Calculated properties

Within r²SCANh, Zn₃HfTi₂N₆ (space group #157) is found to have a formation energy per atom of -1.09 eV/atom. Within r2SCAN, the (201) Mg₄AuGaSi surface (space group #123) is found to have a γ_surf of 0.83 J m-2. CoRu₃Sb₉Te₃ (space group #146) was studied in Boltzmann equation in r²SCAN, where its fractional contribution of intermode tunnelling to κ_ph at T = 300 K from the phonon Boltzmann equation in r2SCAN equals 0.89 %, its κ_ph anisotropy ratio (max/min, 300 K, r2SCAN-BTE) equals 1.13, its minimum over directions of the lattice thermal conductivity κ_l at 300 K from r2SCAN Boltzmann transport equals 9.59 W m-1 K-1, its average relative linewidth ⟨Γ/ω⟩ at 300 K from the r2SCAN phonon Boltzmann equation equals 0.34 %, its orientation-averaged phonon thermal conductivity at 300 K from r²SCAN Boltzmann transport calculations equals 10.00 W m-1 K-1 and its direction-averaged κ_L (r2SCAN, 300 K, 50 nm grains) equals 2.9 W m-1 K-1. FeCo₃Ga₄ (space group #229) was studied in PBEsol, where its bulk modulus equals 204 GPa.